Computed values

AK13 predicts that monoclinic Sr₂SnS₃ [C2/c, monoclinic] has a mean electronic relative permittivity of 5.347 and a long-wavelength refractive index (mean over directions) of 2.312.
r2SCAN meta-GGA gives tetragonal CdHgS₂ [I4̄2d, tetragonal] (remark: doubtful: two programs disagree under PBEsol) a mean lattice thermal conductivity at 300 K of 1.101 W/(m K), a lattice thermal conductivity across the c axis at 300 K of 1.061 W/(m K) and a mean lattice thermal conductivity at 300 K with a single isotope of each element of 1.107 W/(m K).
GGA-PBEsol predicts that orthorhombic TiCoCuAl [Pmmm, orthorhombic] (remark: without LO-TO splitting) has a highest zone-center phonon of 353 cm⁻¹.
HSE06 hybrid DFT gives monoclinic RhCuTe₄ [P2/m, monoclinic] (at 8 GPa) a lowest optical phonon at the zone centre (negative if imaginary) of 74.73 cm⁻¹.